Simulation summary

a-SiO$_{2}$ with a surface OH coverage of 4.1 per nm², reaction O-H* + MoO2Cl2 → O-MoO2Cl* + HCl at a full inhibitor layer of acetic acid (bound by AcOH + OH* → C2H3O2* + H2O; 3.4 per nm²), less one molecule per cell,, 1.45 nm² cell, gas at 10 Pa by transition-state theory on r2SCAN+rVV10 (remark: not checked against measurements; an unconfirmed saddle; one patch of a glass that a learned potential made; the separated products may be too high; the slab has a lower form; with estimated vibrations) → log10(net TOF / s⁻¹) at 250 °C, without competing reactions 0.7, log10(net TOF / s⁻¹) at 400 °C, without competing reactions 0.4, log10(net TOF / s⁻¹) at 550 °C, without competing reactions 0.3
a-Al$_{2}$O$_{3}$ with a surface OH coverage of 7.2 per nm², reaction O-H* + Mo(NtBu)2(NMe2)2 → O-Mo(NtBu)2(NMe2)* + HNMe2 (Mo(NtBu)2(NMe2)2 = bis(tert-butylimido)bis(dimethylamido)molybdenum) at a full inhibitor layer of butylphosphonic acid (bound by BuPO3H2 + OH* → PC4H10O3* + H2O; 5.4 per nm²), 1.11 nm² cell, gas at 10 Pa by transition-state theory on HSE06-D3(BJ)//r2SCAN+rVV10 (remark: not checked against measurements; crowded by its periodic images; from a constrained structure, not a true saddle; one patch of a glass that a learned potential made; the final products' energy is unknown; the reference layer relaxed to a lower form; the slab has a lower form; with estimated vibrations) → log10(net TOF / s⁻¹) at 150 °C, without competing reactions -216.1, log10(net TOF / s⁻¹) at 250 °C, without competing reactions -175.9, log10(net TOF / s⁻¹) at 350 °C, without competing reactions -148.5
clean Ru(0001), reaction Ru(tmm)(CO)3 → C7H5O3Ru* + H* (by C-H scission; Ru(tmm)(CO)3 = tricarbonyl(trimethylenemethane)ruthenium) at a full inhibitor layer of 1,2,4-triazole (bound by triazole → C2H3N3*; 3.8 per nm²), less one molecule per cell,, 1.57 nm² cell, gas at 10 Pa by transition-state theory on rev-vdW-DF2//r2SCAN+rVV10 (remark: not checked against measurements; assumes that the H is carried off; from a constrained structure, not a true saddle; the inhibitors move aside, over an unknown barrier; the top may be a constrained point on the way into the layer; with estimated vibrations) → log10(net TOF / s⁻¹) at 150 °C, without competing reactions 4.2, log10(net TOF / s⁻¹) at 250 °C, without competing reactions 4.1, log10(net TOF / s⁻¹) at 350 °C, without competing reactions 3.7
bare TiN(100), reaction Ru(tmm)(CO)3 → Ru(tmm)(CO)2* + CO* (Ru(tmm)(CO)3 = tricarbonyl(trimethylenemethane)ruthenium) at a full inhibitor layer of ethanol (bound by EtOH → C2H5O* + ½ H2; 6.7 per nm²), less one molecule per cell,, 1.78 nm² cell, gas at 10 Pa by transition-state theory on optB88-vdW//r2SCAN+rVV10 (remark: not checked against measurements; the product can fall back, so it assumes a further step that takes 1 s; with estimated vibrations) → log10(net TOF / s⁻¹) at 150 °C, without competing reactions -23.9, log10(net TOF / s⁻¹) at 250 °C, without competing reactions -21.9, log10(net TOF / s⁻¹) at 350 °C, without competing reactions -20.5
clean Cu(111), reaction RuO4 → RuO4* (between the inhibitors) at a full inhibitor layer of trichloro(propyl)silane (bound by Si(nPr)Cl3 → SiC3H7Cl2* + Cl*; 2.0 per nm²), 1.48 nm² cell, gas at 10 Pa by transition-state theory on r2SCAN+rVV10 (remark: not checked against measurements; from a constrained structure, not a true saddle; the inhibitors move aside, over an unknown barrier; the top may be a constrained point on the way into the layer; with estimated vibrations) → log10(net TOF / s⁻¹) at 150 °C, without competing reactions 4.0, log10(net TOF / s⁻¹) at 250 °C, without competing reactions 3.5, log10(net TOF / s⁻¹) at 350 °C, without competing reactions 3.1
amorphous MoO3 with 4.1 OH per nm² (a model of molybdenum's native oxide), reaction MoO2Cl2 → MoO2Cl* + Cl*, 1.46 nm² cell, gas at 10 Pa by transition-state theory on HSE06-D3(BJ)//r2SCAN+rVV10 (remark: r2SCAN+rVV10 missed its lab check on sticking probabilities; a lower path may exist; from a constrained structure, not a true saddle; one patch of a glass that a learned potential made; the product can fall back, so it assumes a further step that takes 1 s; the product isn't quite the equation's; with estimated vibrations) → log10(net TOF / s⁻¹) at 150 °C, without competing reactions -9.8, log10(net TOF / s⁻¹) at 250 °C, without competing reactions -10.6, log10(net TOF / s⁻¹) at 350 °C, without competing reactions -11.0, log10(net TOF / s⁻¹) at 450 °C, without competing reactions -11.4
clean W(110), reaction Mo(MeCp)(CO)2(NO) → O* + C8H7MoNO2* (Mo(MeCp)(CO)2(NO) = dicarbonyl(methylcyclopentadienyl)(nitrosyl)molybdenum) at a full inhibitor layer of butanethiol (bound by BuSH → C4H9* + S* + ½ H2; 2.7 per nm²), less one molecule per cell,, 1.48 nm² cell, gas at 10 Pa by transition-state theory on optB88-vdW//r2SCAN+rVV10 (remark: not checked against measurements; an upper limit; other bonds change too; with estimated vibrations) → log10(net TOF / s⁻¹) at 150 °C, without competing reactions 4.2, log10(net TOF / s⁻¹) at 250 °C, without competing reactions 4.2, log10(net TOF / s⁻¹) at 350 °C, without competing reactions 4.1
amorphous Si$_{3}$N$_{4}$ with F and NH surface densities of 4.3 and 4.3 nm⁻², respectively, reaction MoF6 → MoF5* + F* (opening one of the surface's Si-N bonds), 1.16 nm² cell, gas at 10 Pa by transition-state theory on optB88-vdW//r2SCAN+rVV10 (remark: r2SCAN+rVV10 missed its lab check on sticking probabilities; a higher saddle may lie on the way; its edge-sharing tetrahedra may be unusually reactive; no saddle was found; one patch of a glass that a learned potential made; the product can fall back, so it assumes a further step that takes 1 s; the slab has a lower form) → log10(net TOF / s⁻¹) at 150 °C, without competing reactions 0.1, log10(net TOF / s⁻¹) at 250 °C, without competing reactions -2.3, log10(net TOF / s⁻¹) at 350 °C, without competing reactions -3.9, log10(net TOF / s⁻¹) at 450 °C, without competing reactions -5.1